Simulation summary

We ran r2SCAN+SOC on ZrTe in P6̄m2, no. 187 and found that its calculated band gap E_g is 0.00 eV. When K2NiF4-type Ba₂ZrO₄ is calculated with LDA, the calculated band gap E_g is 3.04 eV. Experiment gives unstrained MgO (rocksalt, Fm-3m) a band gap of 7.5 eV (approximate value). We ran GW (G0W0@PBE) on MgO (sheared by +6.75% between the [001] and [110] axes) and found that its calculated band gap E_g is 6.83 eV. When TiPdGe in F4̄3m, no. 216 (P = 20 GPa) is calculated with HSE03, the calculated band gap E_g is 0.98 eV. We ran r2SCAN on Cu3Au-type Pt₃Sn (P = 8 GPa) and found that its calculated band gap E_g is 0.00 eV. We ran LDA on Ca₃NSb in Pm3̄m, no. 221 (at the lattice parameters of Ca₃NBi) and found that its calculated band gap E_g is 0.37 eV. In experiments on unstrained BaF2 (fluorite, Fm-3m), the band gap is 10.59 eV (low temperature). We ran B3LYP on cubic BaF2 in Fm-3m (-1.2% uniaxial strain along [001]) and found that its calculated band gap E_g is 9.09 eV. Experiment gives SnS2 (P-3m1) a band gap of 2.1 eV (n-type). When 2H-SnS₂ (-2% (0001) biaxial strain) is calculated with PBE+rVV10L, the calculated band gap E_g is 1.36 eV.